Crystal & Symmetry & Case & Method & Remark & Result \\
\hline
CsKZnSn & Ama2 & neutral Sn vacancy, 32-atom cell, from the pure elements & HSE06 & doubtful: it includes the strain energy of another functional's geometry & E_form 2.1 eV \\
CoPtCu & P4mm & (110) surface, 3.8 Å film & r2SCAN & - & net magnetic moment μ 0.8 μB/atom \\
Sn₇Co₃ & Im3̄m, no. 229 & point defect V_Sn⁰ (7-fold site), 40-atom supercell & HSE12 & - & DOS within ~0.4 eV of EF 0.309 states/eV per atom \\
Rb2NbCl6 & Fm-3m & (111) surface, 23.0 Å film & r2SCAN+SOC & - & work function φ 4.0 eV \\
La3CuSnS7 & P63 & Zn substituting for Cu, 1 in 4 & PBEsol & - & substitution energy E_sub 0.6 eV \\
Ta₃Sr₂NaO₉ & P3̄m1, no. 164 & point defect Sr_Ta⁰ (site 1 of 2), 45-atom supercell & PBEsol & doubtful: the average over energy may be far from the value at the Fermi level itself, and can even change the other way & DOS within ~0.4 eV of EF 0.136 states/eV per atom \\
TaFe & Pm-3m & (110) surface, 4.3 Å film & HSE06 & doubtful: it includes the strain energy of another functional's geometry & surface energy 2.7 J m⁻² \\
Ti₃C₂O & C2/m, no. 12 & point defect V_Ti⁰ (site 2 of 2), 36-atom cell, chemical potentials of the pure elements & BEEF-vdW & doubtful: it includes the strain energy of another functional's geometry & E_form 4.6 eV \\